r2SCAN+rVV10//rev-vdW-DF2 predicts that SiH3N(CH3)2/iPr-dad-covered CoSi2(111) (Si-terminated, 0.7 iPr-dad/nm²) (1.49 nm² cell, iPr-dad: 1,4-diisopropyl-1,4-diazabutadiene) (remark: the same calculation in rev-vdW-DF2 missed its lab check on clean surfaces; it may split as it lands) has an energy of adsorption (negative = exothermic) of -1.05 eV.